Calculated properties

crystal & system & functional & remark & energy barrier for hopping into an adjacent Zr vacancy [eV] & difference in vacancy-mediated diffusion activation energy from Zr self-diffusion, taken as barrier difference less vacancy binding energy [eV] \\
\hline
substitutional indium on an zirconium site in a-ZrB$_{2}$ & mean over sites & PBEsol on r2SCAN geometries & not checked against measurements; a learned potential made the glass; some hops end in hardly any well; only 2 sites gave a value; sites were chosen for an easy hop of the host's atom & 0.46 & -1.29 \\